{"formula": "scission of surface-bound CH2CNC into surface-bound CH2C and CN on the Co/Si termination of CoSi(100)", "xc": "rev-vdW-DF2", "dTS(N-C), breaking bond [angstrom]": 2.36, "abs(ν_imag) at the TS, rigid slab [1/cm]": 170, "net QTAIM charge on the adsorbate in the transition state [e]": -1.33, "ZPE(TS) − ZPE(reactant state) [eV]": -0.08}
{"formula": "HCHO adsorbed on α-quartz SiO2(0001) with 9.7 geminal silanols per nm²", "case": "coverage 0.70 per nm², reacted: CH3O2 (with OH from the surface, on Si)", "xc": "r²SCAN+rVV10", "remark": "this method missed its lab check; other products may be lower", "ΔE_ads, reactive, from the gas phase (exothermic < 0) [eV]": -0.84}
{"formula": "a-InGaZnO4", "case": "O atom (bonded to 1 In and 3 Zn; 3.49 Å from the defect) at interstitial H (charge -1; as a hydroxyl; nearest metals Zn at 2.4 Å, Zn at 2.4 Å, Zn at 2.5 Å, In at 2.7 Å and Ga at 2.8 Å)", "xc": "LAK on r²SCAN geometries", "remark": "such values missed their lab check; a learned potential made the glass; metals trap two of the electrons, and in HSE06 such forms are almost never as stable as charge +1; includes a lasting rearrangement of the glass", "C_Q (e²qQ/h) of ¹⁷O [MHz]": 2.01}
{"formula": "hexagonal MoSi2", "case": "point defect P_Si, atoms exchanged with reservoirs of the pure elements", "xc": "r²SCAN with HSE06 band edges", "remark": "an unsure finite-size correction; not checked against measurements", "energy of defect formation with the Fermi level at the gap centre [eV]": 0.93, "defect charge state q (EF at midgap) [e]": 1}